Computed values

Ta(NH2)Cp(CO)3 adsorbed on N-terminated ε-TaN(10-11)
functional: rev-vdW-DF2
maximum Ta-C bond length within the adsorbate: 2.43 Å
length of the longest C-C bond within the adsorbed species: 1.43 Å
maximum C-O bond length within the adsorbate: 1.44 Å
d(Ta–N) in the adsorbate: 2.41 Å